First-principles data

Al₂AsIn₂P₃ (Cmm2, No. 35) by PBE+D3(BJ)-ATM => mean atomic volume 23.4 A^3/atom
ordered SiSe₀.₅S₁.₅ (Cm, No. 8) by PBE+D3(BJ) => electron effective mass 0.85 m0
Pb₂ZrTiO₆ (lead zirconium titanium oxide) (Amm2, No. 38) by GW (G₀W₀@PBE) => theoretical band-gap energy 2.64 eV
Ru5CuAl6 (Cmmm), neutral Al vacancy (next to 6 Al and 8 Ru), 24-atom cell, from the pure elements by WC (remark: doubtful: it includes the strain energy of another functional's geometry) => defect formation enthalpy ΔHf 4.63 eV
VMoN₂ (vanadium molybdenum nitride) (P6₃/mmc, No. 194), Ni_{V} center, 1 in every 8 substituted by MACE-MPA-0 (machine-learned potential) => substitution energy 2.45 eV
In2O3, (0001) film, about 10 Å thick, with Ga for the outermost In by DFT-PBEsol => mean distance to the closest neighbouring atom 2.012 Å, thickness between the outermost atoms 7.171 Å, substituent–host nearest-neighbor distance in the film 1.798 Å
NbWO₄ (niobium tungsten oxide), (010) surface slab, thickness ≈ 11 Å, indexed as {110} in the underlying tetragonal cell, S substituted for the outermost O by DFT-PBE => density of states within about 0.2 eV of the Fermi energy 0.511 states/eV per atom
ordered AlP₀.₅Sb₀.₅ (R3m, No. 160), (112̄0) surface, 10.3 Å thin film by DFT-PBEsol => CBM depth below vacuum 4.64 eV
InGaSbAs (R3m), (11-20) surface, 8.8 Å film by DFT (r2SCAN) => CBM depth below vacuum 3.90 eV
Mn₂CoNiP₂ (manganese cobalt nickel phosphide) (Pmn2₁, No. 31) by MACE-MPA-0 (machine-learned potential) => heat of formation -0.64 eV per atom
Al₃Sc₄N₇ (aluminum scandium nitride) (C2/m, No. 12) by PET-OMAD-S (machine-learned potential) => mean atomic volume 10.0 A^3/atom
α-quartz O₂Si, (0001) surface, 7.3 Å thin film by HSE06@PBE => CBM depth below vacuum 4.34 eV; vs lab value: O2Si (amorphous): electron affinity 0.9 eV (298 K)
BiNb₂S₄Sb (P3̄m1, No. 164), Br_{S} center (site 2 of 2), 1 in every 16 substituted by DFT-PBE (remark: doubtful) => substitution energy 0.84 eV
C (Fd3̄m, No. 227), (1 1 0) surface, hydrogen-terminated film, 11.4 Å thick by DFT-PBEsol => CBM depth below vacuum 0.99 eV
AlIn₂P₂Sb (Imm2, No. 44), (0 1 0) surface, 10.6 Å thin film by DFT-PBE (remark: doubtful: it includes the strain energy of another functional's geometry) => surface energy σ 0.56 J/m2
Ga₂AlP₃ (gallium aluminum phosphide) (P3m1, No. 156), (112̄0) surface, 5.8 Å thin film by DFT-PBEsol => E_vac − E_VBM 5.51 eV
AsGa₅N₂P₂ (Cm, No. 8) by PET-MAD-S 1.6 (machine-learned potential) => bulk modulus B 103 GPa
Al₆As₅Sb (P31m, No. 157), (101̄0) surface, 18.3 Å thin film by DFT-PBE => CBM depth below vacuum 3.65 eV
Mg-La compound Mg₇La (P4/mmm, No. 123), V_{Mg} (q = 0) center (site 2 of 4), 64-atom supercell at +2% equibiaxial strain parallel to (001), La-rich growth conditions by MACE-MPA-0 (machine-learned potential) => defect formation enthalpy ΔHf 1.37 eV
hexagonal CW, biaxially strained by -3% in the (0001) plane by DFT (LDA) => density of states within about 0.4 eV of the Fermi energy 0.142 states/eV per atom
GeSSe (P3̄m1, No. 164), In_{Ge} center (next to 6 Se), doped with 12.5% indium by PBE+D3(BJ) => density of states within about 0.4 eV of the Fermi energy 0.246 states/eV per atom
Mn-W compound MnW₃ (Fm3̄m, No. 225) by SevenNet-0 (machine-learned potential) => mean atomic volume 15.4 A^3/atom
Nb-Ag compound Nb₃Ag (P2/m, No. 10), V_{Ag} (q = 0) center, 32-atom supercell, Nb-rich conditions by DFT (r2SCAN) => defect formation enthalpy ΔHf 2.33 eV
B2 AuMg, (1 1 0) surface, 9.2 Å thin film by DFT-PBEsol => density of states within about 0.2 eV of the Fermi energy 0.331 states/eV per atom
ordered Sn₀.₅Si₀.₅O₂ (Pmn2₁, No. 31), (1 0 0) surface, 8.9 Å thin film by PBE+D3 (remark: doubtful: it includes the strain energy of another functional's geometry) => surface energy σ 1.42 J/m2
InAlP2 (Cm), (010) surface, 6.0 Å film by HSE06@PBE => E_vac − E_VBM 6.03 eV
FH₄P (P6₃mc, No. 186), V_{F} (q = 0) center, 36-atom simulation cell by HSE06@PBE => theoretical largest gap near EF 2.823 eV, theoretical electronic gap between occupied and empty levels 2.230 eV, cell spin magnetic moment 1 μ_B, maximum spin magnetic moment on a single atom 0.160 μ_B
Pt-In compound Pt₃In₇ (Im3̄m, No. 229), Cd_{In} center (4-fold site), 1 in every 28 substituted by DFT-PBEsol => cell parameter a 9.444 Å, mean dopant–neighbour distance over the 4 closest atoms 2.809 Å, volume change per atom -0.139 %
TiO2(B) (C2/m), (110) surface, 7.1 Å film by DFT-PBE (remark: doubtful: it includes the strain energy of another functional's geometry) => surface energy σ 0.55 J/m2; vs lab value: TiO2 (rutile, P42/mnm): mean surface energy 2.2 J/m² (calorimetry)
vacancy-ordered double perovskite Cs₂I₆Pd, V_{Pd} (q = 0) center, supercell size: 36 atoms, reference: pure elements by DFT-PBE (remark: doubtful: it includes the strain energy of another functional's geometry) => defect formation enthalpy ΔHf 2.80 eV
ordered Mg₀.₃₇₅Zn₀.₆₂₅O (Cm, No. 8), Al_{Zn} center (site 4 of 4), 1 in every 10 substituted by DFT (LDA) => theoretical largest gap near EF 1.600 eV, theoretical electronic gap between occupied and empty levels 0.000 eV
Mo₃CrN₄ (molybdenum chromium nitride) (P6̄m2, No. 187), (112̄0) surface, 7.0 Å thin film by DFT (LDA) (remark: doubtful: it includes the strain energy of another functional's geometry) => surface energy σ 2.93 J/m2